tetragonal Ir3Si (101) surface (space group I4/mcm, No. 140), 10.9 Å thin film by mBEEF → work function 5.27 eV
rhombohedral Au (0001) surface (space group R-3m, No. 166), 14.3 Å thin film by r2SCAN → work function 5.19 eV [observed: Au (Fm-3m): work function = 4.9 eV (value at 0 K)]